First-principles data

* conversion of adsorbed Ir(CH2CHCH2)2 and adsorbed oxygen into adsorbed Ir(CH2CHCH2) and adsorbed CH2CH(CH2)O on Ir(111): harmonic transition-state theory on r²SCAN+rVV10//rev-vdW-DF2 (remark: the same calculation in rev-vdW-DF2 missed its lab check on barriers; the saddle is only one stage's, and another may be higher; a lower path, on which other bonds change too, may exist; the barrier may be far too high, as the path may not begin at the reactant's lowest pose; DFT didn't follow the whole path) log10 of the forward rate constant in s⁻¹ (200 °C, per site at unit coverages) -7.4, log10 of the forward rate constant in s⁻¹ (300 °C, per site at unit coverages) -3.7, log10 of the forward rate constant in s⁻¹ (400 °C, per site at unit coverages) -1.1, log10 of the backward rate constant in s⁻¹ (300 °C, per site at unit coverages) -1.2
* the reaction Rh(MeCp)(chd)* → Rh(cyclo[CH2CHCHCHCHCH])(MeCp)* + H* on Rh(111) precovered with 7.6 CO per nm², 1.57 nm² cell, chd: 1,3-cyclohexadiene: harmonic transition-state theory on optB88-vdW//rev-vdW-DF2 (remark: the same calculation in rev-vdW-DF2 missed its lab check on clean surfaces' barriers; the barrier may be too high, as the path starts above the reactants' lowest state; may be too fast, as any rise to the separated fragments isn't counted) log10 of the forward rate constant in s⁻¹ (200 °C) 6.3, log10 of the forward rate constant in s⁻¹ (300 °C) 7.5, log10 of the forward rate constant in s⁻¹ (400 °C) 8.4